DFT results

PBEsol (partly with r²SCAN force constants) + T-matrix and Boltzmann transport run on 4H-SiC [P63mc], Mo on Si's site, 4H polytype, quasi-cubic (k) Si site, charge +2, no free-carrier scattering, 1e20 defects/cm³, averaged over directions (remark: the same calculation in r2SCAN missed its lab check on dopants that give free carriers; from a small supercell, whose images affect the defect strongly) finished: lattice thermal conductivity at 300 K with defect scattering from the mass difference only = 183 W/(m·K)